crystal & system & method & remark & result \\
\hline
cobalt-doped HfO$_{2}$, antipolar orthorhombic phase (Pbca), 3.12% of cation sites doped, 1.56% of oxygen sites vacant as compensation & σ = 0, single SQS configuration, Hf$_{31}$CoO$_{63}$ & HSE06 on r2SCAN+rVV10 geometries & not checked against measurements & relative energy with respect to the ferroelectric Pca2_1 phase -10.4 meV per formula unit \\
near-interfacial V_Si center in a HfO$_{2}$-on-Si(001) stack & on the Si side, 8.5 Å from interface 1 (HfO$_{2}$ on the top (001) face of Si), site with 4 Si nearest neighbors & HSE06 hybrid DFT & one site in one model; shallow levels aren't counted; the defect moves or rebonds away from this site & stable charge state at the Si VBM 1 e; stable defect charge at the n-type limit of the Si gap (E$_{F}$ = E$_{CBM}$) -2 e \\
amorphous SiO$_{2}$ with 4.1×10¹⁴ OH/cm² & reaction MoF6 → MoF5* + F* at a full inhibitor layer of acetic acid (bound by AcOH + OH* → C2H3O2* + H2O; 3.4 per nm²), less one molecule per cell,, 1.45 nm² periodic slab model & r2SCAN+rVV10 & not checked against measurements; an unconfirmed saddle; one patch of a glass that a learned potential made; the slab has a lower form & energy of the transition state with respect to the separated reactants 0.79 eV; E$_{TS}$ − E$_{IS}$, with the adsorbed state as initial state (IS) 1.20 eV \\
gaseous HfCpH & name: (cyclopentadienyl)hydridohafnium & ωB97M-V//ωB97X-D3(BJ) & a ground state's spin is unsure; spin-contaminated; a structure keeps a stray imaginary mode & change in cation energy upon geometry optimization from the neutral structure -0.38 eV; anion relaxation energy (E$_{relaxed}$ − E$_{neutral}$ geometry) -0.02 eV \\
nitrogen-on-oxygen substitutional defect in amorphous indium-gallium-zinc oxide (In:Ga:Zn molar ratio of 1:3:2) & O site originally coordinated by Ga (1.89 Å) and three Zn (1.99, 1.99 and 2.00 Å) & HSE06 (relaxed in HSE06) & a learned potential made the glass; not checked against measurements, and a related check on crystals missed; one site in one model & charge-state transition level (+1/0) under the CBM 0.67 eV; charge-state transition level (0/-1) under the CBM 1.24 eV; charge-state transition level (+1/-1) referenced to the VBM 1.83 eV; charge-state transition level (+1/0) referenced to the VBM 2.12 eV; charge-state transition level (0/-1) referenced to the VBM 1.55 eV \\
sulfur–zirconium neutral-atom pair in isolation & classical trajectories on the repulsive branch of the lowest potential curve found, at the stated c.m. energy & scalar-relativistic LDA & not checked against measurements & momentum-transfer cross section at 100 eV 3.88 Å²; momentum-transfer cross section at 300 eV 2.36 Å²; momentum-transfer cross section at 1000 eV 1.15 Å²; momentum-transfer cross section at 3000 eV 0.553 Å² \\
atomic Ru adsorbed on Ru(0001) precovered with 7.9 SiF per nm² & periodic surface cell of 1.02 square nanometres & optB88-vdW//rev-vdW-DF2 & the same calculation in rev-vdW-DF2 missed its lab check on clean surfaces; the layer has a lower arrangement that the search missed; the search may have missed a lower arrangement of the layer & formation energy, Ru(s) reference 0.76 eV; adsorption energy difference from the bare surface (positive if weaker) -0.49 eV \\
bare Mo(110) & reaction MoO2Cl2 → MoO2Cl* + Cl* at a full inhibitor layer of hexamethyldisilazane (bound by SiMe3(NHSiMe3) → SiC3H10N* + SiC3H9*; 1.3 per nm²), 1.54 nm² cell & r2SCAN+rVV10 & an unconfirmed saddle; the inhibitors move aside, over an unknown barrier & min of the two reacting Mo-Cl distances at the TS 2.52 Å; longer forming-or-breaking Mo-Cl distance at the TS 2.98 Å; d(Mo–Mo) of the reacting atoms at the TS 2.73 Å \\